Simulation summary

formula & space group & case & theory & remark & result \\
\hline
gaseous Ir(SiH3)(CO)⁺ & - & doublet, rearranged, cation of: carbonyl(silyl)iridium & ωB97X-D3(BJ) & - & Ir–Si distance 2.183 Å; Ir–C distance 1.954 Å \\
monoclinic Ga1 In1 O4 Zn1 & No. 10 & indium vacancy defect, ordered cation arrangement, at the In site with 6 O nearest neighbours, mean distance 2.19 Å, net magnetization 1 μB in charge state -2 and 0 μB in charge state -3 & HISS & such values missed their lab check & free-to-bound emission linewidth at 0 K (hole capture in charge state -3) 0.50 eV \\